DFT results

La4TeS3 (space group #194) by r2SCAN+rVV10 => electrons per atom (filled shells, La 5d) 2.1, electrons per atom (filled shells, La 4f) 0.2, band centre from the Fermi level (filled shells, La 4f) -2.47 eV, electrons per atom (filled shells, Te 5s) 1.6, band centre from the Fermi level (filled shells, Te 5s) -11.81 eV, electrons per atom (filled shells, Te 5p) 4.4
SrIn4 (space group Cmcm) by r2SCAN => electrons per atom (filled shells, In 5s) 1.3, band centre from the Fermi level (filled shells, In 5s) -5.01 eV, electrons per atom (filled shells, In 5p) 2.1, band centre from the Fermi level (filled shells, In 5p) -2.53 eV
Hg2SiO4 (space group #70) by r2SCAN+rVV10 => electrons per atom (filled shells, Hg 5d) 9.8, band centre from the valence band top (filled shells, Hg 5d) -5.06 eV, electrons per atom (filled shells, Si 3p) 0.9, band centre from the valence band top (filled shells, Si 3p) -4.26 eV, electrons per atom (filled shells, O 2p) 5.2, band centre from the valence band top (filled shells, O 2p) -2.90 eV
Mg2Ir (space group #140) by r2SCAN => electrons per atom (filled shells, Ir 5d) 8.8, band centre from the Fermi level (filled shells, Ir 5d) -2.14 eV
AgNiTe (space group #129) by r2SCAN => electrons per atom (filled shells, Te 5p) 4.5, band centre from the Fermi level (filled shells, Te 5p) -4.40 eV
La2Ni3IrSn4 (space group #115) by r2SCAN => electrons per atom (filled shells, La 5d) 2.2, band centre from the Fermi level (filled shells, La 5d) -2.44 eV, electrons per atom (filled shells, La 4f) 0.2, band centre from the Fermi level (filled shells, La 4f) -1.68 eV, electrons per atom (filled shells, Ni 3d) 8.9, band centre from the Fermi level (filled shells, Ni 3d) -1.88 eV
Rb3Ag2Cl5 (space group Immm) by r2SCAN+rVV10 => electrons per atom (filled shells, Rb 4p) 6.0, band centre from the valence band top (filled shells, Rb 4p) -10.28 eV, electrons per atom (filled shells, Ag 4d) 9.9, band centre from the valence band top (filled shells, Ag 4d) -2.16 eV, electrons per atom (filled shells, Cl 3p) 5.7, band centre from the valence band top (filled shells, Cl 3p) -2.69 eV
ZrGeTe (space group #129) by r2SCAN => electrons per atom (filled shells, Zr 4d) 3.0, band centre from the Fermi level (filled shells, Zr 4d) -2.62 eV, electrons per atom (filled shells, Ge 4s) 1.4, band centre from the Fermi level (filled shells, Ge 4s) -8.69 eV, electrons per atom (filled shells, Ge 4p) 2.8, electrons per atom (filled shells, Te 5s) 1.8
Sc4MgRhCu2 (space group R-3m) by r2SCAN => electrons per atom (filled shells, Sc 3d) 1.9, band centre from the Fermi level (filled shells, Sc 3d) -1.78 eV, electrons per atom (filled shells, Rh 4d) 8.4, band centre from the Fermi level (filled shells, Rh 4d) -2.87 eV, electrons per atom (filled shells, Cu 3d) 9.7, band centre from the Fermi level (filled shells, Cu 3d) -3.18 eV
Pd7PtAu4 (space group #2) by r2SCAN => electrons per atom (filled shells, Pd 4d) 9.3, band centre from the Fermi level (filled shells, Pd 4d) -2.19 eV, electrons per atom (filled shells, Pt 5d) 9.0, band centre from the Fermi level (filled shells, Pt 5d) -2.66 eV, electrons per atom (filled shells, Au 5d) 9.7, band centre from the Fermi level (filled shells, Au 5d) -3.93 eV
KCdSbTe3 (space group #11) by r2SCAN+rVV10 => electrons per atom (filled shells, K 3p) 6.0, band centre from the valence band top (filled shells, K 3p) -14.09 eV, electrons per atom (filled shells, Cd 4d) 10, band centre from the valence band top (filled shells, Cd 4d) -8.51 eV, electrons per atom (filled shells, Sb 5s) 1.9, band centre from the valence band top (filled shells, Sb 5s) -8.36 eV
Hg7P6Br4 (space group P21/c) by r2SCAN => electrons per atom (filled shells, Hg 5d) 9.9, band centre from the valence band top (filled shells, Hg 5d) -6.49 eV, electrons per atom (filled shells, P 3p) 3.8, electrons per atom (filled shells, Br 4p) 5.7, band centre from the valence band top (filled shells, Br 4p) -1.55 eV